We ran PBE+D3(BJ) on ZrHf3S7Se in Cm and found that its formation energy is -1.6 eV/atom.
We ran DFT-PBE on LuCr4Ge2 in P42/mnm and found that its formation energy is -0.1 eV/atom.
We ran PET-MAD-S 1.6 (machine-learned potential) on In6P5As in P3m1 and found that its formation energy is -0.4 eV/atom.
We ran RPBE on Cd2Co in Fddd and found that its formation energy is 0.2 eV/atom.
When Ba2TiNbO6 in P4/mmm is calculated with DFT-PBE (remark: doubtful: it includes the strain energy of another functional's geometry), the formation energy is -3.1 eV/atom.
We ran DFT-PBEsol on PbZn2N2 in P2/m and found that its formation energy is 0.5 eV/atom.
When Al7LaN8 in P4/mmm is calculated with vdW-DF-C09 (remark: doubtful: it includes the strain energy of another functional's geometry), the formation energy is -1.3 eV/atom.
We ran DFT-PBE on Sc2InAlN4 in P2/m (remark: doubtful: it includes the strain energy of another functional's geometry) and found that its formation energy is -1.1 eV/atom.